Simulation summary

crystal, symmetry, functional, remark, result
monoclinic Na3La2SmS6 (sodium lanthanum samarium sulfide), "C2/m, no. 12", HSE06 hybrid DFT, 4f levels left out, calculated least direct gap 3.47 eV
monoclinic CsRbSb2Se4, "C2, no. 5", r²SCAN+rVV10, -, mean Bader basin volume (Cs) 39.1 Å³; mean Bader basin volume (Rb) 31.0 Å³; mean Bader basin volume (Sb) 32.3 Å³; mean Bader basin volume (Se) 40.4 Å³
orthorhombic Y3Co intermetallic, "Pnma, no. 62", r2SCAN meta-GGA, -, net magnetic moment 0.00 μB per atom
tetragonal Zr3Mn2Au intermetallic, "P4/mmm, no. 123", r2SCAN meta-GGA, -, magnetisation 0.48 T; spin polarisation at Fermi level -4 %
Y2TiIr4Ge3, P-4m2, r2SCAN meta-GGA, -, "electrons per atom (filled shells, Y 4d) 2.0; band centre from the Fermi level (filled shells, Y 4d) -2.82 eV; electrons per atom (filled shells, Ti 3d) 2.8; band centre from the Fermi level (filled shells, Ti 3d) -2.40 eV; electrons per atom (filled shells, Ir 5d) 8.1; band centre from the Fermi level (filled shells, Ir 5d) -3.16 eV"
monoclinic NiCo2Se6 (nickel cobalt selenide), "C2/m, no. 12", r²SCAN+rVV10, elastically unstable, density 6.34 g/cm³
orthorhombic Ce2AcPt4 intermetallic, "Immm, no. 71", r2SCAN meta-GGA, -, "electrons per atom (filled shells, Ce 5d) 2.1; band centre from the Fermi level (filled shells, Ce 5d) -2.87 eV; electrons per atom (filled shells, Ce 4f) 1.1; band centre from the Fermi level (filled shells, Ce 4f) -0.54 eV; electrons per atom (filled shells, Ac 6d) 2.0; band centre from the Fermi level (filled shells, Ac 6d) -3.23 eV"
AgSn4(PO4)6, P-1, r2SCAN meta-GGA, -, "electrons per atom (filled shells, P 3p) 1.0; band centre from the valence band top (filled shells, P 3p) -5.03 eV; electrons per atom (filled shells, O 2p) 5.0; band centre from the valence band top (filled shells, O 2p) -2.74 eV"
hexagonal Pd2Cu intermetallic, "P6_3/mmc, no. 194", r2SCAN meta-GGA, -, nearest neighbours (Pd–Cu) 2.49 Å; nearest neighbours (Pd–Pd) 2.60 Å
trigonal V4Fe3Ru2 intermetallic, "P-3m1, no. 164", r2SCAN meta-GGA, -, formation energy -0.14 eV per atom
RbAg5F8, C2/m, r2SCAN meta-GGA, -, states at the Fermi level 0.37 per eV per atom
MgMoPoO6, P21212, r²SCAN+rVV10, -, hole mass (along c) 1.6 m_e; hole mass (along b) 4.3 m_e; hole mass (along a) 8.0 m_e